{"formula": "Sc3SiC", "sg": "Pm-3m, no. 221", "xc": "LDA", "DOS near EF (about ±0.4 eV) [states/eV per atom]": 0.420}
{"formula": "Hf3Te2", "sg": "I4/mmm, no. 139", "xc": "r2SCAN+D3(BJ)", "DOS near EF (about ±0.4 eV) [states/eV per atom]": 0.477}